We ran DFT (r2SCAN) on an O atom (bonded to 1 In, 1 Ga and 1 Zn; 2.33 Å from the defect) at interstitial H (charge +1; as a hydroxyl; nearest metals Ga at 2.3 Å, Ga at 2.5 Å, In at 3.2 Å, Ga at 3.4 Å and In at 3.5 Å) in a-InGaZnO4 obtained at a quenching rate of 270 K ps⁻¹ (remark: not checked against measurements; a learned potential made the glass; includes a lasting rearrangement of the glass; without the cell's charged background, about 0.2 eV higher per unit of positive charge; with the core hole its sign may differ) and found that its initial-state O 1s binding-energy shift (relative to its element's mean in the defect-free film) is -0.37 eV and its initial-state O 1s binding-energy shift (relative to the same atom without the defect) is 0.07 eV.